DFT results

## H atom in an interstitial position near the boundary between nitrided SiO2 and 4H-SiC polar faces, 1.9 Å into the amorphous SiO2 from interface 1, the Si face, (0001), of 4H-SiC against nitrided SiO2, bonded to 1 N at charge +1, bonded to 1 Si at charge -1
DFT-HSE06 results
remark: one site in one model; a metastable level; this method missed its lab check
Franck–Condon level for 0 → -1 above the valence band top of 4H-SiC: 2.23 eV
reorganization energy in the final charge state, q = 0 → -1: 1.45 eV
Franck–Condon level for -1 → 0 above the valence band top of 4H-SiC: 0.05 eV
reorganization energy in the final charge state, q = -1 → 0: 0.74 eV
configuration-coordinate difference ΔQ between the 0 and -1 charge states: 2.1 amu^½ Å